{"compound": "V4Co4N", "space_group": "No. 44", "system": "[010] axis strained uniaxially by -2%", "method": "PBEsol", "longest distance from N to its first shell of neighbours [Å]": 1.935, "mean transverse strain [%]": 0.881}
{"compound": "Li2BiNbO6", "space_group": "No. 38", "system": "ε = +3% along [010], all other strain components zero", "method": "LAK", "remark": "doubtful", "mean electron effective mass [m_e]": 0.67}